Calculated properties

Within scalar-relativistic ωB97M-V, a neutral Cd atom interacting with a neutral Pt atom in vacuum (pair energy minus the sum of the isolated-atom energies, lowest state found) (remark: not checked against measurements) is found to have an interaction energy at a separation of 0.4 Å of 8265.3 eV, an interaction energy at a separation of 0.45 Å of 5741.2 eV, an interaction energy at a separation of 0.5 Å of 4113.7 eV, an interaction energy at a separation of 0.6 Å of 2264.1 eV, an interaction energy at a separation of 0.7 Å of 1299.6 eV and an interaction energy at a separation of 0.8 Å of 762.7 eV.